{"formula": "beryllium selenide (BeSe)", "sg": "P4₂/mnm", "xc": "PET-OMat-S (machine-learned potential)", "Tr(κL)/3 at 300 K [W m-1 K-1]": 37.91, "300 K lattice thermal conductivity (LTC) transverse to the c axis [W m-1 K-1]": 29.93, "κL,c(300 K) [W m-1 K-1]": 53.86, "directionally averaged lattice thermal conductivity at 300 K without isotope scattering [W m-1 K-1]": 50.42}
{"formula": "SrS2", "sg": "I4/mcm", "xc": "PET-MAD-S 1.6 (machine-learned potential)", "Tr(κL)/3 at 300 K [W m-1 K-1]": 5.169, "300 K lattice thermal conductivity (LTC) transverse to the c axis [W m-1 K-1]": 5.370, "κL,c(300 K) [W m-1 K-1]": 4.767, "directionally averaged lattice thermal conductivity at 300 K without isotope scattering [W m-1 K-1]": 5.205}